Relaxed structures from a DFT study of interstitial Co at the 90° Shockley partial in Si (Fd-3m)

They can include metastable forms and reference structures, such as a clean host or a free molecule. Learned potentials proposed many of the starting structures, and made any amorphous part.

The defect in the dipole's cell (CoSi576, charge +1, net moment 1.5 μB), relaxed in r2SCAN:
577
Lattice="18.8433 -18.9121 -0.0004 21.0148 18.9121 -0.0003 0 0 15.3992" pbc="T T T"
Si 23.084 -12.992 0.046
Si 18.674 -12.201 0.042
Si 25.257 -12.158 0.036
Si 11.931 -9.849 0.036
Si 14.17 -9.047 0.001
Si 9.706 -5.789 0.049
Si 30.624 3.427 0.001
Si 26.255 9.059 0.001
Si 28.494 9.859 0.035
Si 15.168 12.176 0.033
Si 21.756 12.212 0.041
Si 17.346 12.998 0.042
Si 21.011 -16.152 0.106
Si 16.562 -15.349 0.093
Si 16.459 -12.987 0.051
Si 7.476 -6.655 0.054
Si 9.696 -3.373 0.07
Si 31.767 -2.862 0.102
Si 5.07 -2.749 0.112
Si 35.364 2.758 0.108
Si 8.649 2.896 0.129
Si 4.345 3.567 0.104
Si 30.727 5.815 0.052
Si 32.964 6.663 0.054
Si 23.971 12.998 0.05
Si 17.248 15.349 0.099
Si 23.872 15.359 0.096
Si 19.424 16.163 0.103
Si 37.957 -0.39 0.196
Si 2.486 0.403 0.197
Co 31.663 1.474 0.247
Si 4.742 -0.394 0.264
Si 35.704 0.406 0.259
Si 9.091 0.618 0.534
Si 31.21 -0.643 0.626
Si 11.36 0.627 1.422
Si 28.983 -0.647 1.495
Si 15.743 -0.396 1.687
Si 18.004 0.395 1.748
Si 24.671 0.403 1.692
Si 26.356 -5.94 1.841
Si 26.402 -3.608 1.804
Si 13.148 -3.474 1.823
Si 19.898 -3.539 1.824
Si 28.609 -2.93 1.796
Si 15.447 -2.741 1.816
Si 22.132 -2.735 1.813
Si 22.41 -0.385 1.751
Si 18.283 2.746 1.811
Si 24.962 2.75 1.817
Si 11.777 2.909 1.781
Si 27.258 3.488 1.819
Si 13.991 3.597 1.798
Si 20.518 3.55 1.822
Si 14.053 5.936 1.839
Si 15.297 -9.832 1.931
Si 21.943 -9.847 1.917
Si 28.52 -9.796 1.862
Si 17.528 -9.051 1.918
Si 24.138 -9.044 1.906
Si 30.736 -6.784 1.858
Si 17.559 -6.688 1.875
Si 24.153 -6.703 1.864
Si 13.084 -5.854 1.879
Si 19.791 -5.899 1.865
Si 20.631 5.91 1.864
Si 27.335 5.866 1.878
Si 16.258 6.706 1.861
Si 22.863 6.701 1.874
Si 9.687 6.8 1.858
Si 16.28 9.052 1.904
Si 22.899 9.065 1.917
Si 11.904 9.812 1.862
Si 25.13 9.848 1.93
Si 18.479 9.854 1.916
Si 17.699 -16.142 2.029
Si 19.897 -15.351 2.023
Si 13.104 -13.006 1.99
Si 19.786 -12.994 1.974
Si 15.328 -12.202 1.971
Si 21.984 -12.202 1.965
Si 10.815 -9.026 1.961
Si 10.827 -6.621 1.962
Si 32.911 -5.964 1.957
Si 6.32 -5.887 1.985
Si 32.848 -3.626 2.026
Si 6.246 -3.515 2.023
Si 34.992 -2.765 2.031
Si 8.467 -2.65 2.031
Si 5.441 2.767 2.04
Si 34.24 3.538 2.042
Si 7.57 3.66 2.041
Si 7.508 5.992 1.968
Si 29.593 6.634 1.966
Si 29.609 9.037 1.961
Si 18.443 12.209 1.963
Si 25.108 12.219 1.97
Si 20.642 13.003 1.972
Si 20.535 15.36 2.021
Si 22.735 16.151 2.029
Si 1.416 -0.4 2.117
Si 39.024 0.41 2.116
Si 32.035 2.693 2.11
Si 34.623 -0.424 2.193
Si 5.808 0.42 2.212
Si 8.088 -0.313 2.393
Si 32.367 0.342 2.409
Si 12.374 -0.306 3.416
Si 28.011 0.315 3.459
Si 25.728 -0.399 3.604
Si 14.667 0.405 3.587
Si 29.643 -3.75 3.739
Si 16.55 -3.538 3.748
Si 23.193 -3.531 3.745
Si 18.81 -2.75 3.745
Si 25.413 -2.745 3.723
Si 12.025 -2.647 3.74
Si 19.08 -0.398 3.68
Si 21.334 0.409 3.682
Si 14.997 2.749 3.715
Si 28.388 2.659 3.733
Si 21.605 2.761 3.745
Si 17.218 3.54 3.739
Si 23.865 3.549 3.748
Si 10.774 3.758 3.731
Si 18.638 -9.839 3.849
Si 25.224 -9.826 3.836
Si 27.422 -9.05 3.79
Si 20.852 -9.049 3.837
Si 14.197 -6.666 3.809
Si 20.881 -6.689 3.795
Si 27.422 -6.731 3.771
Si 29.643 -6.054 3.773
Si 16.451 -5.901 3.794
Si 23.094 -5.888 3.785
Si 17.324 5.898 3.782
Si 23.97 5.912 3.794
Si 10.78 6.063 3.771
Si 12.999 6.741 3.768
Si 19.538 6.699 3.793
Si 26.225 6.678 3.809
Si 13.001 9.062 3.789
Si 19.572 9.059 3.836
Si 15.196 9.843 3.83
Si 21.787 9.851 3.847
Si 16.46 -12.986 3.904
Si 23.083 -12.993 3.896
Si 18.675 -12.2 3.893
Si 25.257 -12.159 3.887
Si 11.93 -9.847 3.886
Si 14.169 -9.047 3.852
Si 7.476 -6.655 3.904
Si 9.707 -5.788 3.899
Si 9.697 -3.373 3.919
Si 30.714 3.394 3.928
Si 30.716 5.806 3.903
Si 32.951 6.667 3.906
Si 26.256 9.059 3.851
Si 28.494 9.859 3.886
Si 15.164 12.181 3.878
Si 21.755 12.212 3.891
Si 17.342 13.002 3.893
Si 23.971 12.998 3.9
Si 23.872 15.358 3.946
Si 21.01 -16.152 3.956
Si 16.578 -15.346 3.955
Si 31.766 -2.871 3.967
Si 5.07 -2.749 3.961
Si 37.945 -0.393 4.042
Si 2.486 0.402 4.048
Si 35.388 2.76 3.976
Si 8.649 2.896 3.978
Si 4.345 3.566 3.954
Si 17.241 15.354 3.951
Si 19.42 16.161 3.953
Si 4.742 -0.394 4.114
Si 35.685 0.4 4.1
Si 31.322 -0.594 4.383
Si 9.092 0.618 4.383
Si 29.057 -0.616 5.294
Si 11.361 0.628 5.272
Si 15.742 -0.395 5.537
Si 24.663 0.406 5.55
Si 28.643 -2.9 5.638
Si 22.405 -0.385 5.605
Si 18.004 0.396 5.599
Si 11.776 2.91 5.631
Si 13.99 3.597 5.647
Si 28.52 -9.798 5.713
Si 30.737 -6.788 5.709
Si 17.557 -6.69 5.725
Si 24.162 -6.693 5.714
Si 13.084 -5.854 5.729
Si 19.789 -5.9 5.715
Si 26.368 -5.925 5.691
Si 26.428 -3.587 5.654
Si 13.148 -3.473 5.673
Si 19.896 -3.54 5.675
Si 15.447 -2.741 5.666
Si 22.13 -2.735 5.666
Si 18.283 2.746 5.661
Si 24.971 2.752 5.666
Si 27.273 3.486 5.671
Si 20.518 3.55 5.672
Si 14.053 5.936 5.689
Si 20.631 5.91 5.714
Si 27.338 5.866 5.73
Si 16.258 6.708 5.709
Si 22.864 6.701 5.724
Si 9.687 6.798 5.708
Si 11.904 9.809 5.713
Si 13.093 -13.014 5.836
Si 19.788 -12.992 5.824
Si 15.32 -12.208 5.821
Si 21.986 -12.198 5.815
Si 15.294 -9.837 5.781
Si 21.946 -9.843 5.768
Si 17.525 -9.054 5.768
Si 10.814 -9.024 5.812
Si 24.143 -9.038 5.756
Si 10.827 -6.62 5.812
Si 32.914 -5.974 5.811
Si 6.32 -5.886 5.834
Si 7.509 5.991 5.818
Si 29.595 6.635 5.816
Si 29.609 9.038 5.813
Si 16.28 9.054 5.751
Si 22.899 9.065 5.767
Si 25.131 9.848 5.78
Si 18.478 9.855 5.765
Si 18.441 12.21 5.811
Si 25.109 12.219 5.819
Si 20.64 13.003 5.821
Si 17.707 -16.141 5.885
Si 19.904 -15.349 5.876
Si 32.849 -3.641 5.879
Si 6.247 -3.515 5.873
Si 34.983 -2.755 5.883
Si 8.468 -2.65 5.88
Si 31.959 2.664 5.883
Si 5.442 2.767 5.889
Si 34.184 3.526 5.872
Si 7.571 3.66 5.891
Si 20.534 15.36 5.87
Si 22.734 16.151 5.878
Si 1.412 -0.4 5.964
Si 39.018 0.409 5.961
Si 34.617 -0.408 6.052
Si 5.811 0.42 6.061
Si 8.09 -0.313 6.242
Si 32.335 0.328 6.243
Si 12.373 -0.305 7.266
Si 28.047 0.317 7.284
Si 25.751 -0.394 7.444
Si 14.666 0.406 7.437
Si 19.078 -0.398 7.532
Si 21.332 0.409 7.535
Si 27.423 -9.048 7.639
Si 20.883 -6.688 7.645
Si 27.425 -6.728 7.62
Si 29.644 -6.05 7.621
Si 16.45 -5.902 7.644
Si 23.097 -5.886 7.634
Si 29.649 -3.745 7.587
Si 16.549 -3.538 7.598
Si 23.2 -3.528 7.593
Si 18.809 -2.75 7.595
Si 25.422 -2.738 7.569
Si 12.024 -2.647 7.59
Si 14.995 2.75 7.564
Si 28.399 2.659 7.589
Si 21.607 2.761 7.593
Si 17.215 3.541 7.587
Si 23.868 3.55 7.596
Si 10.774 3.757 7.582
Si 17.323 5.9 7.63
Si 23.971 5.913 7.644
Si 10.78 6.062 7.622
Si 12.999 6.74 7.619
Si 19.538 6.699 7.642
Si 13.002 9.061 7.64
Si 23.085 -12.991 7.746
Si 18.672 -12.201 7.742
Si 25.258 -12.158 7.736
Si 11.93 -9.848 7.735
Si 18.638 -9.84 7.698
Si 25.226 -9.824 7.686
Si 14.168 -9.047 7.701
Si 20.853 -9.048 7.687
Si 14.197 -6.667 7.659
Si 9.706 -5.788 7.749
Si 26.225 6.678 7.66
Si 19.572 9.059 7.684
Si 26.256 9.059 7.701
Si 15.198 9.839 7.682
Si 21.787 9.851 7.696
Si 28.494 9.86 7.736
Si 15.167 12.174 7.731
Si 21.756 12.212 7.739
Si 17.343 13.004 7.741
Si 23.972 12.998 7.749
Si 21.017 -16.151 7.806
Si 16.558 -15.348 7.796
Si 16.456 -12.987 7.751
Si 7.476 -6.654 7.754
Si 9.696 -3.372 7.769
Si 31.775 -2.88 7.821
Si 5.071 -2.75 7.81
Si 35.358 2.76 7.812
Si 8.649 2.895 7.829
Si 30.73 3.384 7.772
Si 4.349 3.568 7.805
Si 30.718 5.799 7.751
Si 32.949 6.666 7.755
Si 17.24 15.357 7.797
Si 23.873 15.358 7.794
Si 19.42 16.163 7.802
Si 37.947 -0.391 7.892
Si 2.49 0.403 7.892
Si 4.745 -0.394 7.961
Si 35.688 0.403 7.954
Si 31.335 -0.603 8.237
Si 9.091 0.618 8.233
Si 29.066 -0.615 9.137
Si 11.361 0.627 9.122
Si 15.741 -0.395 9.387
Si 18.001 0.396 9.449
Si 24.678 0.406 9.394
Si 26.37 -5.922 9.54
Si 26.431 -3.584 9.502
Si 13.147 -3.474 9.523
Si 19.898 -3.539 9.523
Si 28.646 -2.897 9.486
Si 15.446 -2.741 9.516
Si 22.134 -2.734 9.513
Si 22.415 -0.384 9.451
Si 18.28 2.746 9.508
Si 24.97 2.752 9.515
Si 11.777 2.909 9.481
Si 27.271 3.485 9.52
Si 13.99 3.597 9.498
Si 20.514 3.551 9.518
Si 14.053 5.936 9.539
Si 15.294 -9.837 9.63
Si 21.947 -9.842 9.617
Si 28.521 -9.797 9.562
Si 17.525 -9.054 9.618
Si 24.144 -9.036 9.605
Si 30.738 -6.785 9.558
Si 17.558 -6.69 9.574
Si 24.164 -6.692 9.564
Si 13.084 -5.854 9.579
Si 19.79 -5.899 9.564
Si 20.63 5.911 9.563
Si 27.338 5.865 9.58
Si 16.258 6.706 9.56
Si 22.863 6.702 9.573
Si 9.688 6.799 9.558
Si 16.281 9.052 9.603
Si 22.899 9.066 9.616
Si 11.905 9.811 9.562
Si 25.13 9.849 9.629
Si 18.479 9.853 9.613
Si 17.703 -16.139 9.725
Si 19.901 -15.348 9.72
Si 13.092 -13.015 9.685
Si 19.789 -12.991 9.672
Si 15.319 -12.208 9.67
Si 21.987 -12.197 9.664
Si 10.814 -9.025 9.661
Si 10.827 -6.621 9.662
Si 32.917 -5.977 9.662
Si 6.32 -5.886 9.684
Si 32.857 -3.645 9.732
Si 6.246 -3.514 9.723
Si 34.989 -2.757 9.734
Si 8.468 -2.65 9.73
Si 31.958 2.656 9.734
Si 5.443 2.767 9.74
Si 34.181 3.524 9.725
Si 7.572 3.66 9.742
Si 7.509 5.992 9.668
Si 29.596 6.633 9.663
Si 29.61 9.036 9.661
Si 18.443 12.208 9.658
Si 25.108 12.219 9.669
Si 20.642 13.002 9.67
Si 20.537 15.359 9.717
Si 22.736 16.151 9.726
Si 1.422 -0.399 9.809
Si 39.035 0.413 9.802
Si 34.626 -0.409 9.906
Si 5.809 0.42 9.911
Si 8.088 -0.313 10.093
Si 32.343 0.321 10.099
Si 12.373 -0.306 11.117
Si 28.054 0.31 11.137
Si 25.756 -0.396 11.295
Si 14.666 0.406 11.287
Si 29.648 -3.744 11.437
Si 16.549 -3.538 11.447
Si 23.2 -3.528 11.442
Si 18.809 -2.75 11.443
Si 25.422 -2.739 11.418
Si 12.024 -2.647 11.44
Si 19.08 -0.398 11.379
Si 21.334 0.408 11.38
Si 14.996 2.749 11.415
Si 28.387 2.655 11.44
Si 21.598 2.761 11.439
Si 17.217 3.541 11.438
Si 23.855 3.55 11.438
Si 10.775 3.757 11.432
Si 18.639 -9.838 11.547
Si 25.226 -9.824 11.535
Si 20.854 -9.047 11.536
Si 27.423 -9.047 11.489
Si 14.196 -6.667 11.508
Si 20.884 -6.687 11.494
Si 27.425 -6.727 11.47
Si 29.645 -6.049 11.471
Si 16.45 -5.902 11.494
Si 23.098 -5.885 11.483
Si 17.323 5.899 11.481
Si 23.969 5.912 11.493
Si 10.78 6.062 11.471
Si 12.999 6.741 11.469
Si 19.538 6.7 11.492
Si 26.223 6.679 11.507
Si 13.002 9.062 11.49
Si 19.572 9.059 11.534
Si 15.199 9.839 11.533
Si 21.787 9.851 11.546
Si 16.569 -15.344 11.642
Si 16.461 -12.984 11.599
Si 23.084 -12.991 11.595
Si 18.675 -12.199 11.591
Si 25.258 -12.158 11.586
Si 11.929 -9.849 11.584
Si 14.168 -9.048 11.551
Si 7.475 -6.655 11.604
Si 9.706 -5.789 11.599
Si 9.696 -3.373 11.619
Si 30.714 3.382 11.617
Si 30.717 5.796 11.599
Si 32.949 6.665 11.604
Si 26.255 9.059 11.55
Si 28.494 9.859 11.584
Si 15.169 12.174 11.583
Si 21.756 12.212 11.59
Si 17.347 12.998 11.589
Si 23.971 12.998 11.599
Si 17.25 15.349 11.643
Si 23.872 15.359 11.644
Si 19.427 16.161 11.649
Si 21.011 -16.151 11.654
Si 31.775 -2.877 11.666
Si 5.07 -2.749 11.661
Si 37.973 -0.391 11.73
Si 2.486 0.403 11.745
Si 35.373 2.765 11.657
Si 8.649 2.896 11.679
Si 4.346 3.567 11.653
Si 4.742 -0.393 11.813
Si 35.73 0.412 11.782
Si 31.341 -0.601 12.101
Si 9.091 0.618 12.083
Si 29.072 -0.611 13.002
Si 11.36 0.627 12.972
Si 15.742 -0.396 13.236
Si 24.673 0.401 13.241
Si 28.644 -2.895 13.335
Si 22.411 -0.386 13.3
Si 18.004 0.396 13.298
Si 11.777 2.909 13.331
Si 13.99 3.597 13.348
Si 28.521 -9.796 13.412
Si 30.738 -6.782 13.408
Si 17.559 -6.688 13.424
Si 24.163 -6.692 13.413
Si 13.084 -5.855 13.429
Si 19.79 -5.899 13.414
Si 26.369 -5.922 13.39
Si 26.429 -3.584 13.352
Si 13.148 -3.474 13.372
Si 19.897 -3.539 13.372
Si 15.447 -2.742 13.366
Si 22.131 -2.735 13.361
Si 18.283 2.746 13.36
Si 24.947 2.749 13.355
Si 27.233 3.485 13.353
Si 20.518 3.551 13.371
Si 14.053 5.936 13.389
Si 20.63 5.911 13.413
Si 27.333 5.864 13.429
Si 16.258 6.706 13.411
Si 22.863 6.701 13.423
Si 9.688 6.8 13.407
Si 11.905 9.813 13.412
Si 13.104 -13.008 13.53
Si 19.788 -12.992 13.523
Si 15.327 -12.202 13.519
Si 21.986 -12.198 13.514
Si 15.297 -9.832 13.48
Si 21.947 -9.843 13.467
Si 17.527 -9.051 13.467
Si 10.814 -9.027 13.511
Si 24.143 -9.037 13.455
Si 10.827 -6.622 13.512
Si 32.918 -5.972 13.513
Si 6.319 -5.887 13.534
Si 31.991 2.67 13.536
Si 7.509 5.992 13.517
Si 29.593 6.63 13.51
Si 29.608 9.035 13.51
Si 16.281 9.051 13.454
Si 22.899 9.065 13.467
Si 25.13 9.848 13.479
Si 18.479 9.853 13.464
Si 18.444 12.208 13.51
Si 25.108 12.219 13.519
Si 20.642 13.003 13.521
Si 17.701 -16.14 13.576
Si 19.899 -15.349 13.571
Si 32.861 -3.637 13.574
Si 6.246 -3.514 13.573
Si 35.003 -2.768 13.577
Si 8.467 -2.65 13.58
Si 5.441 2.767 13.589
Si 34.198 3.537 13.567
Si 7.57 3.66 13.591
Si 20.537 15.36 13.569
Si 22.736 16.152 13.577
Si 1.416 -0.399 13.664
Si 34.702 -0.417 13.728
Si 39.025 0.411 13.661
Si 5.808 0.42 13.762
Si 8.088 -0.313 13.943
Si 32.461 0.331 13.883
Si 12.373 -0.306 14.966
Si 28.046 0.305 14.995
Si 25.749 -0.4 15.144
Si 14.667 0.405 15.137
Si 19.08 -0.398 15.229
Si 21.335 0.409 15.23
Si 27.423 -9.047 15.338
Si 20.881 -6.689 15.343
Si 27.423 -6.727 15.319
Si 29.644 -6.046 15.321
Si 16.451 -5.901 15.344
Si 23.095 -5.888 15.333
Si 29.64 -3.74 15.289
Si 16.55 -3.538 15.297
Si 23.195 -3.531 15.29
Si 18.81 -2.75 15.294
Si 25.415 -2.743 15.267
Si 12.024 -2.647 15.289
Si 14.997 2.749 15.265
Si 28.337 2.657 15.265
Si 21.604 2.761 15.293
Si 17.218 3.54 15.288
Si 23.863 3.549 15.295
Si 10.774 3.758 15.281
Si 17.324 5.898 15.331
Si 23.969 5.912 15.343
Si 10.78 6.063 15.321
Si 12.999 6.741 15.318
Si 19.538 6.699 15.342
Si 13.001 9.062 15.339
Si 18.638 -9.84 15.397
Si 25.225 -9.824 15.385
Si 20.852 -9.049 15.386
Si 14.197 -6.666 15.358
Si 26.222 6.679 15.357
Si 19.572 9.059 15.385
Si 15.198 9.84 15.383
Si 21.787 9.851 15.396
